Simulation summary

Calculations on monoclinic Ba1 Ca2 O8 Sr1 [C2/m] with PBEsol yield an average volume per atom of 13.9 A^3/atom.

With PET-MAD-S 1.6 (machine-learned potential), we obtain for cubic Mn1 Ni1 Ta1 Ti1 [F-43m] ((001) biaxial strain, ε = +0.5%) a strain energy of 0.041 meV atom⁻¹ and an average in-plane normal stress (+ tensile, − compressive) of 0.081 GPa.